ScInSe2O8 in P-3m1 / r2SCAN / volumetric mass density: 3.600 g/cc / ⟨dNN⟩: 1.796 Å / lattice parameter a: 5.521 Å / cell parameter along the c axis: 7.786 Å / avg. NN distance at the In site (12 neighbors): 3.151 Å
ZnSn2Mg3O6 in P4mm, at 6 GPa / r²SCAN+D3(BJ) / average electron effective mass: 0.62 mₑ
HfSn2S4Se2 in C2/m, on the lattice of Sn2PtS4Se2 / LDA / theoretical VBM–CBM gap: 0.00 eV
Ba5Bi2O2 in P4/mmm / PBEsol (remark: doubtful: the gap is so narrow that the bands may be inverted) / harmonic average of the effective mass of holes over crystal directions: 0.147 mₑ